{"compound": "RbHo2Cu3S5", "space_group": "Cmcm", "method": "r²SCAN", "static dielectric constant ε0": 17.2}
{"compound": "CrBr2", "space_group": "C2/m", "method": "r2SCAN+U+rVV10 and HSE06", "static dielectric constant ε0": 6.0}
{"compound": "YMn3B4O12", "space_group": "R3", "method": "r2SCAN+U and HSE06", "static dielectric constant ε0": 10.1}
{"compound": "V2MnTeO7", "space_group": "P-1", "method": "r2SCAN+U and HSE06", "static dielectric constant ε0": 10.2}
{"compound": "AgF2", "space_group": "Cmce", "method": "PBEsol+U", "static dielectric constant ε0": 8.5}
{"compound": "zeolite ABW-type LiZnAsO4·H2O", "method": "r²SCAN", "static dielectric constant ε0": 7.1}
{"compound": "MnSb3P6O24", "space_group": "P1", "method": "r2SCAN+U and HSE06", "static dielectric constant ε0": 6.5}
{"compound": "Ca2SrTe3", "space_group": "Immm", "method": "r2SCAN and r2SCAN+rVV10", "static dielectric constant ε0": 11.1}
{"compound": "YAlTe3", "space_group": "Ama2", "method": "r2SCAN and r2SCAN+rVV10", "static dielectric constant ε0": 10.3}
{"compound": "NaGaSi2O6", "space_group": "C2/c", "method": "r²SCAN", "static dielectric constant ε0": 7.5}
{"compound": "GaSr3P3", "space_group": "Cmce", "method": "r2SCAN and r2SCAN+rVV10", "static dielectric constant ε0": 16.1}
{"compound": "perovskite MnRbF3", "space_group": "Pm-3m", "method": "r2SCAN+U and HSE06", "static dielectric constant ε0": 7.9, "measured": "static permittivity = 8 (298 K, approximate, 100 Hz to 10 MHz, bridge method)"}